Crystal	System	Functional	Voronoi atomic spin population ρ [electrons]	Site-projected net spin of s character (PAW sphere) [electrons]	p-orbital spin population in the atom's PAW sphere [electrons]
zinc blende Si0.5Ge0.5	V_Si–Ga_Si, an ordered alloy, charge 0, spin 1/2, about C1 symmetry, nucleus: Si with 4 Ge at 2.39 to 2.42 Å, 6.0 Å from the atom with the most spin	HSE06	0.026	0.002	0.011